[rev-vdW-DF2 with spin-orbit coupling] 5-layer stack of BN in Ab Bc Ab Ca Ab stacking, stacking sequence read from the bottom up, capital letters denote anions (remark: not checked against measurements): conduction band edge at M with respect to the vacuum level above the slab = -1.770 eV, share of the CBM partial charge density in layer 1 from the bottom = 8 %, share of the CBM partial charge density in layer 2 from the bottom = 51 %, share of the CBM partial charge density in layer 3 from the bottom = 27 %, share of the CBM partial charge density in layer 4 from the bottom = 12 %, share of the CBM partial charge density in layer 5 from the bottom = 2 %
[r²SCAN+rVV10] a 5-layer stack of WSe2 in AbA BcB CbC BcB AbA stacking, sites lettered from the bottom, anions in capitals (remark: not checked against measurements): CBM energy at 0.53 of the distance from Γ to K, referenced to the top-surface vacuum level = -3.796 eV, share of the CBM partial charge density in layer 1 from the bottom = 9 %, share of the CBM partial charge density in layer 2 from the bottom = 24 %, share of the CBM partial charge density in layer 3 from the bottom = 34 %, share of the CBM partial charge density in layer 4 from the bottom = 24 %, share of the CBM partial charge density in layer 5 from the bottom = 9 %
[HSE06 on r²SCAN+rVV10 geometries] 5-layer stack of MoS2 in AbA BcB CbC AcA CaC stacking, stacking sequence read from the bottom up, capital letters denote anions (remark: not checked against measurements): K-point conduction-band minimum (CBM) measured from the upper-surface vacuum level = -4.218 eV, share of the CBM partial charge density in layer 1 from the bottom = 0.00 %, share of the CBM partial charge density in layer 2 from the bottom = 0.00 %, share of the CBM partial charge density in layer 3 from the bottom = 0.00 %, share of the CBM partial charge density in layer 4 from the bottom = 100 %, share of the CBM partial charge density in layer 5 from the bottom = 0.00 %